r2SCAN+rVV10 predicts that Pt1 S6 Se2 Zr3 (space group C2/m) has a ρ_calc of 5.074 g/cc, an average nearest-neighbor distance of 2.520 angstrom, a unit-cell edge length a of 24.05 angstrom, a lattice constant b of 3.673 angstrom, a c-axis lattice parameter of 6.263 angstrom and an angle between the a and c axes of the conventional cell of 104.4 degrees.
r2SCAN+D3(BJ) gives C₃H₇PO₂ (space group P-1) a ρ_calc of 1.337 g/cc, an average nearest-neighbor distance of 1.202 angstrom, a unit-cell edge length a of 5.683 angstrom, a lattice constant b of 6.597 angstrom, a c-axis lattice parameter of 7.703 angstrom and an average P-site bond length (2 nearest neighbors) of 1.414 angstrom.